DFT results

[GGA-PBEsol] PdTl2BrCl5 (I4mm): direction-averaged hole mass mh (harmonic mean) = 1.035 m_e, highest Γ-point phonon frequency of the simulation cell = 342.7 1/cm, GH = 9.05 GPa, modulus of elasticity (Hill average) = 23.69 GPa, Hill-averaged Poisson ratio = 0.308, polycrystalline longitudinal sound velocity = 2.420 km s⁻¹
[r²SCAN+SOC] (010)-oriented monoclinic Sc5MoN6 surface (C2/m), 14.0 Å film: average DOS within approximately ±0.2 eV of the Fermi level = 0.440 states/eV per atom
[HSE06] ZnCd3Hg2S6 (P1): formation energy = -0.63 eV atom⁻¹
[OFR2] Ca3La2 (R-3m), neutral Ca interstitial, 35-atom cell, Ca-rich (remark: doubtful: it includes the strain energy of another functional's geometry): formation energy E_f = 1.79 eV
[HSE06] delafossite ScCuO2 (R-3m), Al substituting for Sc, 1 in 7: substitutional energy = 1.97 eV
[LDA] rhombohedral Sn2Ge2STe3 (R3m), tin-site antimony (SbSn) (3-fold site), 1 in 8 (remark: doubtful: it includes the strain energy of another functional's geometry): substitutional energy = 1.05 eV
[r²SCAN] monoclinic Hf3AuGa3 (C2/m): cell length a = 10.19 Å, b = 4.015 Å, unit-cell parameter c = 13.16 Å, mass per unit volume = 12.27 g cm⁻³, nearest-neighbor distance averaged over all atoms = 2.608 Å, interaxial angle β in the conventional cell = 108.7 °
[GGA-PBEsol] hexagonal Ti4AlGeC2 (P-6m2): average DOS within approximately ±0.4 eV of the Fermi level = 0.395 states/eV per atom
[r²SCAN+SOC] hexagonal Au7Al3 (P63mc), aluminum-site indium (InAl), 1 in 12 (remark: doubtful: it includes the strain energy of another functional's geometry): substitutional energy = 0.59 eV
[GGA-PBEsol] Y8Ti, (100) film, about 10 Å thick ({110} on the underlying cubic axes): cell length a = 4.847 Å, b = 10.36 Å, nearest-neighbor distance averaged over all atoms = 3.305 Å, height difference Δz between the highest and lowest atoms = 8.561 Å
[OFR2] rhombohedral Sc8C3O (R-3m): average DOS within approximately ±0.4 eV of the Fermi level = 0.635 states/eV per atom
[r²SCAN] tetragonal MoPd6Al (P4/mmm), molybdenum-site lead (PbMo), 1 in 4: cell length a = 3.914 Å, unit-cell parameter c = 7.810 Å, average nearest-neighbor distance at the 12-coordinate dopant site = 2.847 Å, volumetric strain based on volume per atom = 1.603 %
[r²SCAN] (010)-oriented monoclinic Ti5TaN6 surface (C2/m), 13.5 Å film: nearest-neighbor distance averaged over all atoms = 2.067 Å, vertical distance between the film's topmost and bottommost nuclei = 11.99 Å, shortest interatomic distance = 1.986 Å
[GGA-PBEsol] (100)-oriented tetragonal MoFePtNi surface (I-4m2), 7.2 Å film: magnetic moment per atom = 0.47 μB/atom
[r²SCAN] trirutile-type nickel tantalate, tantalum-site manganese (MnTa), 1 in 8: cell length a = 4.684 Å, unit-cell parameter c = 9.017 Å, average nearest-neighbor distance at the 6-coordinate dopant site = 1.922 Å, volumetric strain based on volume per atom = -2.561 %
[GGA-PBEsol] (110)-oriented tetragonal AgSn4Sb5 surface (I4/mmm), 12.0 Å film: γ_surf = 0.31 J/m²
[HSE06] (001)-oriented monoclinic Ti2W2C3 surface (C2/m), 10.3 Å film: electron work function = 3.99 eV
[HSEsol] (11-20)-oriented hexagonal LaRhGe surface (P63/mmc), 6.4 Å film: electron work function = 3.46 eV
[r²SCAN] tetragonal KHI2 (I4/mcm): formation energy = -0.97 eV atom⁻¹
[GGA-PBEsol] triclinic Ge3SSeTe (P1), neutral tellurium-on-selenium antisite (TeSe) (3-fold site), 36-atom cell, from the pure elements: formation energy E_f = 0.31 eV
[r²SCANh] CuHg2GaS4 (I-42m): calculated energy band gap = 0.88 eV
[r²SCAN+SOC] (100)-oriented tetragonal LuAgTe2 surface (P-421m), 10.3 Å film: ionization potential (IP) = 5.43 eV
[GGA-PBEsol] hexagonal YGaO3 (P63cm), gallium-site rhodium (RhGa), 1 in 6 (remark: doubtful): calculated largest energy gap near the Fermi level = 0.686 eV
[r²SCAN] Ag2BiO3 (Pc): GH = 12.37 GPa, modulus of elasticity (Hill average) = 35.75 GPa, Hill-averaged Poisson ratio = 0.445, polycrystalline longitudinal sound velocity = 3.818 km s⁻¹, vt (polycrystal) = 1.199 km s⁻¹, θD from elastic constants = 164.1 K
[HSE06] orthorhombic V3AsN (Cmcm), nitrogen-site carbon (C_N), 1 in 6: average DOS within approximately ±0.4 eV of the Fermi level = 0.471 states/eV per atom
[HISS] rhombohedral Ta2CSb2 (R-3m), two-dimensional (2D) nanosheet, 3 layers (remark: doubtful): electron work function = 4.52 eV
[TM] Mg3ZnAl3 (P63/m) (remark: doubtful): average DOS within approximately ±0.4 eV of the Fermi level = 0.378 states/eV per atom
[r²SCAN+SOC] Rb2LiAlF6 (P-3m1): calculated minimum direct energy gap = 7.855 eV
[HSE06] monoclinic Pt3Ni5Ge5Si3 (Cm), neutral germanium monovacancy (VGe) (site 2 of 4), 32-atom cell (remark: doubtful: the average over energy may be far from the value at the Fermi level itself, and can even change the other way): average DOS within approximately ±0.4 eV of the Fermi level = 0.232 states/eV per atom
[LDA] monoclinic TaPtSe3Te (Cm), two-dimensional (2D) nanosheet, 1 layer: calculated energy band gap = 0.00 eV
[GGA-PBEsol] (110)-oriented tetragonal Al2AsBi surface (I-42d), 6.4 Å film: calculated energy band gap = 0.00 eV
[PET-OMAD-S (machine-learned potential)] cubic MgYScAl (F-43m): polycrystalline longitudinal sound velocity = 5.396 km s⁻¹, vt (polycrystal) = 3.131 km s⁻¹, θD from elastic constants = 367.8 K